DFT results

1. monoclinic Cu2SiSe3 (Cc), (010)-oriented surface: r2SCAN+rVV10 semi-local DFT ionization potential (IP) 5.03 eV, semilocal EA 4.31 eV
2. tetragonal LiTcO2F4 (P-42_1m), (001)-oriented surface: r2SCAN+rVV10 semi-local DFT ionization potential (IP) 9.22 eV, semilocal EA 6.10 eV